1. gas-phase dissociative attachment (e + GeF(NH2)3 → NH2 + GeF(NH2)2⁻): ωB97M-V//ωB97X-D3(BJ) (remark: not checked against measurements) thermochemical threshold energy at 0 K 1.60 eV
2. ligand-exchange pathway from IrF6 + SiH2I2 to IrF5I + SiH2FI in the gas phase: PBE0-D3(BJ)//ωB97X-D3(BJ) (remark: not checked against measurements; strong spin-orbit coupling is left out) reaction enthalpy at 298 K -118.0 kJ/mol
3. β-Si3N4 (space group P63/m), As on Si's site, charge 0, spin 1/2, about Cs symmetry, nucleus: N with 2 Si at 1.68 to 1.71 Å and 1 As at 1.93 Å, 1.93 Å from the atom with the most spin, mean of 2 alike: PBEsol on HSE06 geometries (remark: this charge is never the stable one) isotropic ¹⁴N hyperfine coupling a 82.0 MHz, axial ¹⁴N hyperfine coupling b (A∥ = a + 2b) 9.88 MHz, quadrupole coupling eQVzz/h of ¹⁴N -2.36 MHz, net spin on the atom (in its Voronoi cell) 0.208 electrons
4. gaseous AlMe(OSiMe3)⁻, singlet, anion of: methyl(trimethylsiloxo)aluminium: ωB97X-D3(BJ) zero-point energy 4.070 eV
5. pyrite-type CuTe2, cell and coordinates from the r²SCAN meta-GGA: PBEsol + Boltzmann transport with a constant mean free path (remark: not checked against measurements) transverse orbital magnetoresistance Δρ/ρ (averaged over three axes, with field times mean free path at 100 T nm) 1.9 %, transverse orbital magnetoresistance Δρ/ρ (averaged over three axes, with field times mean free path at 1000 T nm) 54 %, longitudinal orbital magnetoresistance Δρ/ρ (averaged over three axes, with field times mean free path at 100 T nm) 0.97 %, longitudinal orbital magnetoresistance Δρ/ρ (averaged over three axes, with field times mean free path at 1000 T nm) 13 %
6. alpha-Ga2O3 (space group R-3c), W on Ga's site: DD-RSH-CAM zero phonon line (hole capture at charge +2) 3.49 eV, relaxation energy (hole capture at charge +2) 1.25 eV, mean phonon energy (hole capture at charge +2) 80 meV, lower bound on the Huang Rhys factor (hole capture at charge +2) 15.6, classical barrier to nonradiative capture (hole capture at charge +2) 1.01 eV, emission peak if radiative (hole capture at charge +2) 2.25 eV
7. strontium- and germanium-codoped wurtzite AlN, with 12.5% and 12.5% of cation sites occupied, respectively, zero external stress, random alloy modelled by one Al36Sr6Ge6N48 SQS: r²SCAN+rVV10 mean Bader charge of Al 2.49 e, mean Bader charge of Ge 2.02 e, mean Bader charge of Sr 1.41 e, mean Bader charge of N -2.30 e
8. clean amorphous InGaZnO4 with adsorbed BCl3, coverage 0.86 per nm², reacted: split into BCl2 (on O and Zn) and Cl (on Ga), 1 B-Cl bond opened: rev-vdW-DF2//r²SCAN+rVV10 (remark: not checked against measurements; one small patch, and a learned potential made the glass; other products may be lower) reactive adsorption energy from the gas (negative if exothermic) -2.85 eV
9. Ga in place of one Al atom in the top plane of the Al/Rh-terminated RhAl(110) surface: r²SCAN+rVV10 on rescaled rev-vdW-DF2 geometries (remark: the same calculation in rev-vdW-DF2 missed its lab check on pure metals) substitution energy (Ga taken from gaseous GaH3 minus 3/2 H2, Al returned to solid Al) -1.22 eV, segregation energy (from the like site 4.3 Å deep, negative if this site is favored) -0.51 eV
10. cubic diamond (C), Cl_i, at the global minimum of its migration energy profile: PBEsol (remark: the same calculation in r2SCAN missed its lab check) lowest principal value of the elastic dipole (positive if it expands the crystal) (charge +1, Fermi level at the valence band top) 23.8 eV, middle principal value of the elastic dipole (positive if it expands the crystal) (charge +1, Fermi level at the valence band top) 34.6 eV, highest principal value of the elastic dipole (positive if it expands the crystal) (charge +1, Fermi level at the valence band top) 92.0 eV
11. pristine Ru(0001), band of the rock of CH3 bonded to N (mixed with the antisymmetric deformation of CH3 bonded to N; the highest in wavenumber of 4 such; 4 modes per cell) at the reacting site after the step Hf(NMe2)4 → Hf(NMe2)3* + NMe2*, 1.0 nm² per periodic cell: r²SCAN+rVV10 (remark: such values missed their lab check in r2SCAN+rVV10; the product may have lower forms) harmonic wavenumber (intensity-weighted mean) 1265 cm-1, harmonic wavenumber with D in place of H 1175 cm-1
12. AlN(10-10) (clean surface), C atom (in CH3; bonded to 3 H, and to Al of the surface) of reacted AlMe3 (split into C2H6Al (on Al and N) and CH3 (on Al)), adsorbed at a surface density of 1.08 × 10¹⁴ per cm²: r²SCAN on r²SCAN+rVV10 geometries (remark: other products may be lower) Bader charge of C (ground state) -0.62 e, Bader charge of C (with the core hole, counting its charge) -1.35 e, adsorbate's gain of Bader electrons with the core hole (which overstates the charge transfer) 0.18
13. gaseous LaH(NHMe)2, name: hydridobis(methylamido)lanthanum: binary-encounter-Bethe (BEB) theory on Hartree-Fock orbitals with an ωB97M-V threshold (remark: not checked against measurements; Hartree-Fock's electronic state may differ from DFT's) electron-impact ionization rate coefficient (Maxwellian electrons, kT = 2 eV) 1.1e-15 m³/s, electron-impact ionization rate coefficient (Maxwellian electrons, kT = 3 eV) 6.4e-15 m³/s, electron-impact ionization rate coefficient (Maxwellian electrons, kT = 5 eV) 3.2e-14 m³/s, electron-impact ionization rate coefficient (Maxwellian electrons, kT = 10 eV) 1.4e-13 m³/s
14. TiHI3 adsorbed on Al-terminated γ-TiAl(110): r²SCAN+rVV10//rev-vdW-DF2 (remark: the same calculation in rev-vdW-DF2 missed its lab check; the slab's lower magnetic state isn't used) formation energy (against Ti(s), HI(g) and H2(g)) -6.37 eV
15. bare Rh(111), C atom (bonded to 3 H and C; 6.5 Å above the adsorbate-free surface's top heavy atom) of intact adsorbed Si(OEt)4, coverage 1.01 per nm²: r²SCAN ΔSCF on r²SCAN+rVV10 geometries (remark: not checked against measurements; the hole is probably overscreened in this small cell; a charge-transfer final state, so the main line may lie higher) core-level C 1s binding-energy shift (relative to C bonded to 3 H and C in gaseous Si(OEt)4, after adding the adsorbate-free surface's work function) 1.40 eV, final-state (screening) part of the C 1s shift (relative to C bonded to 3 H and C in gaseous Si(OEt)4, after adding the adsorbate-free surface's work function) -0.93 eV
16. amorphous In-Ga-Zn-O (In:Ga:Zn = 1:3:6), Zn atom (bonded to 4 O; to 3 O without the defect; 2.63 Å from the defect) at interstitial H (charge -1; as a hydroxyl; nearest metals Zn at 2.5 Å, Zn at 2.6 Å, Zn at 2.7 Å, Ga at 2.8 Å and Ga at 2.8 Å): r2SCAN (remark: not checked against measurements; a learned potential made the glass; metals trap two of the electrons, and in HSE06 such forms are almost never as stable as charge +1; without the cell's charged background, about 0.2 eV higher per unit of positive charge; with the core hole its sign may differ) initial-state Zn 1s binding-energy shift (relative to its element's mean in the defect-free film) 0.20 eV, initial-state Zn 1s binding-energy shift (relative to the same atom without the defect) -0.85 eV